ωB97X-D3(BJ) run on gaseous tfac⁺, singlet, rearranged, cation of: the neutral radical of the trifluoroacetylacetonato ligand finished: lowest Hirshfeld (stockholder) charge at any one oxygen centre = -0.14 e, most positive oxygen Hirshfeld atomic charge = 0.04 e, lowest Hirshfeld (stockholder) charge at any one fluorine centre = -0.06 e, most positive fluorine Hirshfeld atomic charge = -0.03 e